Computed values

## chalcopyrite AlCuSe2 (I-42d)
r²SCAN results
hole mass (harmonic mean over directions): 0.489 m_e
shear modulus (Hill average): 31.48 GPa
Young's modulus (Hill average): 82.42 GPa
elastic constant C11: 97.18 GPa
elastic constant C12: 56.77 GPa
elastic constant C13: 59.87 GPa

## RbLi2F3 (I4/mmm)
r²SCAN results
remark: doubtful
hole mass (harmonic mean over directions): 2.304 m_e